In5Al2Sb7 (R3m, rhombohedral); HSE; calculated E_gap: 0.7 eV
HfTiMoPd (P4mm, tetragonal); optB88-vdW; calculated E_gap: 0.0 eV
Ca2MgAl2Se6 (P1); r²SCAN; atomic volume: 30 Å³/atom
Ni2PtAg3Bi6 (R-3, rhombohedral), (0001) in-plane biaxial strain of +0.5%; GGA-PBEsol; mean density of states in a window of roughly ±0.4 eV centred on EF: 0.412 states/eV per atom; strain energy: 0.479 meV/atom; avg. in-plane stress (+ = tension): 0.639 GPa
Ta4Re (R-3m, rhombohedral); MACE-MPA-0 (machine-learned potential); polycrystalline shear modulus in the Voigt-Reuss-Hill approximation: 86.82 GPa; polycrystalline Young's modulus (Hill): 236.1 GPa; elastic constant C11: 396.0 GPa; elastic constant C12: 225.8 GPa; elastic constant C13: 225.4 GPa; elastic constant C33: 378.0 GPa
VInAsF6 (P3, trigonal), same cell size and shape as VInSbF6; GGA-PBEsol (remark: doubtful: two programs disagree under PBEsol); calculated E_gap: 0.9 eV
Li4NCl (R-3m), +0.5% biaxial strain in the (0001) plane; GLLB-SC (remark: doubtful); electron band mass: 0.49 m0
In5GaAs2P2Sb2 (C2, monoclinic); r²SCAN; crystal density: 5.330 g/cm³; mean nearest-neighbour distance: 2.563 Å; length of lattice vector a: 18.32 Å; unit-cell parameter b: 6.116 Å; unit cell dimension c: 6.114 Å; lattice angle β of the conventional cell: 90.12 degrees